First-principles data

amorphous InGaZnO4 with a low mass density of 4.75 g cm⁻³, O atom (bonded to 2 In and 2 Zn; 3.16 Å from the defect) at interstitial H (charge -1; as H on metal; nearest metals In at 1.9 Å, Zn at 1.9 Å, In at 2.3 Å, Ga at 3.1 Å and In at 3.3 Å)
functional: r2SCAN
remark: such values missed their lab check; a learned potential made the glass; usually not the lowest form at this charge; includes a lasting rearrangement of the glass
quadrupole coupling C_Q of ¹⁷O: -3.12 MHz
field-gradient asymmetry η: 0.77

a-In–Ga–Zn–O with cation ratio In:Ga:Zn = 3:2:1, O atom (bonded to 3 In and 1 Ga; 3.94 Å from the defect) at an O vacancy holding one H (charge +1; as H on metal; the missing O was bonded to 3 In and 1 Ga; nearest metals Ga at 2.1 Å, In at 2.2 Å, In at 2.3 Å, In at 2.6 Å and Zn at 3.6 Å)
functional: r2SCAN
remark: such values missed their lab check; a learned potential made the glass
quadrupole coupling C_Q of ¹⁷O: 2.25 MHz
field-gradient asymmetry η: 0.63

amorphous indium zinc oxide with an atomic In:Zn ratio of 2:1, O atom (bonded to 3 In and 1 Zn at 2.00 to 2.28 Å), defect-free, melt-quenched sample 1
functional: LAK on r2SCAN geometries
remark: such values missed their lab check; a learned potential made the glass
quadrupole coupling C_Q of ¹⁷O: 1.39 MHz

amorphous In-Zn oxide (In:Zn = 1:1), O atom (bonded to 2 In and 3 Zn at 1.93 to 2.55 Å), defect-free, quenched sample 4
functional: r2SCAN with semicore states
remark: such values missed their lab check; a learned potential made the glass
quadrupole coupling C_Q of ¹⁷O: -2.66 MHz

a-In–Ga–Zn–O with cation ratio In:Ga:Zn = 3:1:2, O atom (bonded to 3 In; 2.90 Å from the defect) at interstitial H (charge -1; as H on metal; nearest metals In at 1.7 Å, Ga at 2.9 Å, In at 3.0 Å, In at 3.4 Å and In at 3.4 Å)
functional: HSE06 on r2SCAN geometries
remark: such values missed their lab check; a learned potential made the glass; usually not the lowest form at this charge
quadrupole coupling C_Q of ¹⁷O: 4.11 MHz

amorphous Ga-Zn oxide (Ga:Zn = 1:2), O atom (bonded to 4 Zn; 3.56 Å from the defect) at an O vacancy holding one H (charge -1; as H on metal; the missing O was bonded to 2 Ga and 1 Zn; nearest metals Zn at 1.6 Å, Ga at 1.8 Å, Zn at 3.0 Å, Ga at 3.2 Å and Zn at 3.3 Å)
functional: HSE06 on r2SCAN geometries
remark: such values missed their lab check; a learned potential made the glass; metals trap two of the electrons, and in HSE06 such forms are almost never as stable as charge +1
quadrupole coupling C_Q of ¹⁷O: 4.75 MHz

a-In–Ga–Zn–O with cation ratio In:Ga:Zn = 2:3:1, O atom (bonded to 2 Ga and 2 Zn; 2.66 Å from the defect) at an O vacancy holding one H (charge +1; as H on metal; the missing O was bonded to 1 In and 2 Ga; nearest metals Ga at 2.0 Å, In at 2.0 Å, Ga at 2.4 Å, Ga at 3.5 Å and Zn at 3.5 Å)
functional: HSE06 on r2SCAN geometries
remark: such values missed their lab check; a learned potential made the glass
quadrupole coupling C_Q of ¹⁷O: -2.16 MHz

a-In–Ga–Zn–O with cation ratio In:Ga:Zn = 1:1:2, O atom (bonded to 2 In and 1 Ga; 4.00 Å from the defect) at an O vacancy holding one H (charge +1; as H on metal; the missing O was bonded to 1 In and 2 Zn; nearest metals Zn at 1.8 Å, In at 2.0 Å, Zn at 2.8 Å, Zn at 2.9 Å and Zn at 3.0 Å)
functional: LAK on r2SCAN geometries
remark: such values missed their lab check; a learned potential made the glass
quadrupole coupling C_Q of ¹⁷O: 4.73 MHz

a-In–Ga–Zn–O with cation ratio In:Ga:Zn = 5:1:3, O atom (bonded to 3 In and 1 Zn at 2.07 to 2.29 Å), defect-free, melt-quenched sample 2
functional: LAK on r2SCAN geometries
remark: such values missed their lab check; a learned potential made the glass
quadrupole coupling C_Q of ¹⁷O: 2.28 MHz

amorphous In-Ga-Zn oxide (In:Ga:Zn = 2:1:2), O atom (of a hydroxyl; neighbours In at 2.21 Å (which has 5 O), In at 2.25 Å (6 O); H at 0.968 Å; 0.97 Å from the defect) at interstitial H (charge -1; as a hydroxyl; nearest metals In at 2.6 Å, In at 2.6 Å, Zn at 2.7 Å, Zn at 2.8 Å and Zn at 3.0 Å)
functional: r2SCAN
remark: such values missed their lab check; a learned potential made the glass; it may ionize in a larger cell; metals trap two of the electrons, and in HSE06 such forms are almost never as stable as charge +1; includes a lasting rearrangement of the glass
quadrupole coupling C_Q of ¹⁷O: -6.74 MHz
field-gradient asymmetry η: 0.11

amorphous indium gallium oxide with an atomic In:Ga ratio of 3:1, O atom (bonded to 4 In; 3.44 Å from the defect) at an O vacancy (charge 0; the missing O was bonded to 3 In; nearest metals In at 1.8 Å, In at 2.2 Å, In at 2.3 Å, In at 2.8 Å and Ga at 3.8 Å)
functional: r2SCAN
remark: such values missed their lab check; a learned potential made the glass
quadrupole coupling C_Q of ¹⁷O: 3.46 MHz
field-gradient asymmetry η: 0.35

amorphous gallium zinc oxide with an atomic Ga:Zn ratio of 1:1, O atom (bonded to 1 Ga and 2 Zn; 3.83 Å from the defect) at interstitial H (charge +1; as a hydroxyl; nearest metals Ga at 2.4 Å, Ga at 2.6 Å, Zn at 2.6 Å, Zn at 2.6 Å and Zn at 2.6 Å)
functional: LAK on r2SCAN geometries
remark: such values missed their lab check; a learned potential made the glass; includes a lasting rearrangement of the glass; the sign means little, as η is near 1
quadrupole coupling C_Q of ¹⁷O: 4.35 MHz

amorphous indium zinc oxide with an atomic In:Zn ratio of 1:3, O atom (bonded to 2 In and 2 Zn; 2.67 Å from the defect) at interstitial H (charge -1; as H on metal; nearest metals Zn at 1.6 Å, Zn at 1.9 Å, In at 2.7 Å, Zn at 2.9 Å and Zn at 2.9 Å)
functional: r2SCAN
remark: such values missed their lab check; a learned potential made the glass; usually not the lowest form at this charge; includes a lasting rearrangement of the glass
quadrupole coupling C_Q of ¹⁷O: -2.09 MHz
field-gradient asymmetry η: 0.85

a-In–Ga–Zn–O with cation ratio In:Ga:Zn = 2:1:1, O atom (bonded to 3 In and 1 Zn; 2.67 Å from the defect) at interstitial H (charge -1; as H on metal; nearest metals Zn at 1.6 Å, In at 1.8 Å, In at 3.2 Å, In at 3.4 Å and Ga at 3.5 Å)
functional: HSE06 on r2SCAN geometries
remark: such values missed their lab check; a learned potential made the glass; usually not the lowest form at this charge; includes a lasting rearrangement of the glass
quadrupole coupling C_Q of ¹⁷O: 5.39 MHz

amorphous In-Ga-Zn oxide (In:Ga:Zn = 4:2:3), O atom (bonded to 1 In and 3 Zn at 2.00 to 2.11 Å), defect-free, quenched sample 4
functional: r2SCAN
remark: such values missed their lab check; a learned potential made the glass
quadrupole coupling C_Q of ¹⁷O: -3.30 MHz
field-gradient asymmetry η: 0.48

amorphous In-Ga-Zn oxide (In:Ga:Zn = 1:3:2), O atom (bonded to 2 Ga and 1 Zn at 1.82 to 1.99 Å), defect-free, quenched sample 4
functional: r2SCAN
remark: such values missed their lab check; a learned potential made the glass
quadrupole coupling C_Q of ¹⁷O: 5.26 MHz
field-gradient asymmetry η: 0.21

a-In–Ga–Zn–O with cation ratio In:Ga:Zn = 4:1:1, O atom (bonded to 2 In and 1 Ga; 3.46 Å from the defect) at interstitial H (charge -1; as a hydroxyl; nearest metals Ga at 2.5 Å, Zn at 2.7 Å, In at 2.7 Å, Zn at 3.1 Å and In at 3.2 Å)
functional: r2SCAN
remark: such values missed their lab check; a learned potential made the glass; it may ionize in a larger cell; metals trap two of the electrons, and in HSE06 such forms are almost never as stable as charge +1
quadrupole coupling C_Q of ¹⁷O: -3.58 MHz
field-gradient asymmetry η: 0.79

a-In–Ga–Zn–O with cation ratio In:Ga:Zn = 10:1:1, O atom (bonded to 3 In and 1 Ga; 2.51 Å from the defect) at interstitial H (charge -1; as H on metal; nearest metals In at 1.9 Å, In at 2.0 Å, Ga at 2.8 Å, Ga at 3.0 Å and In at 3.1 Å)
functional: HSE06 on r2SCAN geometries
remark: such values missed their lab check; a learned potential made the glass; usually not the lowest form at this charge; the sign means little, as η is near 1
quadrupole coupling C_Q of ¹⁷O: 2.52 MHz

a-In–Ga–Zn–O with cation ratio In:Ga:Zn = 2:1:3, O atom (bonded to 2 In and 1 Zn; 3.88 Å from the defect) at interstitial H (charge -1; as a hydroxyl; nearest metals Zn at 2.3 Å, Zn at 2.4 Å, Zn at 2.5 Å, In at 2.5 Å and Zn at 2.7 Å)
functional: HSE06 on r2SCAN geometries
remark: such values missed their lab check; a learned potential made the glass; it may ionize in a larger cell; metals trap two of the electrons, and in HSE06 such forms are almost never as stable as charge +1; includes a lasting rearrangement of the glass
quadrupole coupling C_Q of ¹⁷O: 5.83 MHz

amorphous In-Ga-Zn oxide (In:Ga:Zn = 1:3:6), O atom (bonded to 1 Ga and 3 Zn; 2.62 Å from the defect) at interstitial H (charge -1; as H on metal; nearest metals Zn at 1.6 Å, Ga at 2.4 Å, Zn at 2.8 Å, Zn at 2.9 Å and Zn at 3.0 Å)
functional: r2SCAN
remark: such values missed their lab check; a learned potential made the glass; usually not the lowest form at this charge; the sign means little, as η is near 1
quadrupole coupling C_Q of ¹⁷O: -3.11 MHz
field-gradient asymmetry η: 0.96

a-In2O3, O atom (bonded to 4 In at 2.08 to 2.54 Å), defect-free, melt-quenched sample 2
functional: r2SCAN with semicore states
remark: such values missed their lab check; a learned potential made the glass
quadrupole coupling C_Q of ¹⁷O: -2.59 MHz

amorphous In-Ga oxide (In:Ga = 1:5), O atom (bonded to 2 Ga; to 3 Ga without the defect; 2.45 Å from the defect) at interstitial H (charge -1; as H on metal; nearest metals Ga at 1.6 Å, Ga at 2.0 Å, Ga at 2.4 Å, In at 3.1 Å and Ga at 3.2 Å)
functional: LAK on r2SCAN geometries
remark: such values missed their lab check; a learned potential made the glass; usually not the lowest form at this charge
quadrupole coupling C_Q of ¹⁷O: -6.01 MHz

a-In–Ga–Zn–O with cation ratio In:Ga:Zn = 1:1:4, O atom (bonded to 1 Ga and 2 Zn; 2.03 Å from the defect) at an O vacancy (charge +2; the missing O was bonded to 1 Ga and 3 Zn; nearest metals Zn at 2.2 Å, Zn at 2.4 Å, Ga at 2.4 Å, Zn at 2.6 Å and Ga at 3.1 Å)
functional: r2SCAN
remark: such values missed their lab check; a learned potential made the glass
quadrupole coupling C_Q of ¹⁷O: 4.25 MHz
field-gradient asymmetry η: 0.56

a-In–Ga–Zn–O with cation ratio In:Ga:Zn = 3:1:1, O atom (bonded to 3 In and 1 Ga; 2.35 Å from the defect) at an O vacancy (charge +2; the missing O was bonded to 2 In, 1 Ga and 1 Zn; nearest metals Zn at 2.1 Å, In at 2.4 Å, Ga at 2.5 Å, In at 2.7 Å and Zn at 3.3 Å)
functional: LAK on r2SCAN geometries
remark: such values missed their lab check; a learned potential made the glass; includes a lasting rearrangement of the glass
quadrupole coupling C_Q of ¹⁷O: -3.05 MHz

amorphous indium gallium oxide with an atomic In:Ga ratio of 1:1, O atom (bonded to 1 In and 2 Ga at 1.84 to 2.10 Å), defect-free, melt-quenched sample 4
functional: r2SCAN
remark: such values missed their lab check; a learned potential made the glass
quadrupole coupling C_Q of ¹⁷O: 5.44 MHz
field-gradient asymmetry η: 0.30

a-In–Ga–Zn–O with cation ratio In:Ga:Zn = 1:4:1, O atom (bonded to 1 In and 2 Ga; 2.96 Å from the defect) at an O vacancy (charge 0; the missing O was bonded to 3 Ga; nearest metals Ga at 1.4 Å, Ga at 1.6 Å, Ga at 2.1 Å, Ga at 2.8 Å and Ga at 3.4 Å)
functional: r2SCAN
remark: such values missed their lab check; a learned potential made the glass
quadrupole coupling C_Q of ¹⁷O: 5.91 MHz
field-gradient asymmetry η: 0.55

a-Ga2O3, O atom (bonded to 3 Ga; 3.43 Å from the defect) at interstitial H (charge +1; as a hydroxyl; nearest metals Ga at 2.3 Å, Ga at 2.6 Å, Ga at 2.7 Å, Ga at 2.8 Å and Ga at 2.9 Å)
functional: HSE06 on r2SCAN geometries
remark: such values missed their lab check; a learned potential made the glass; includes a lasting rearrangement of the glass
quadrupole coupling C_Q of ¹⁷O: 5.94 MHz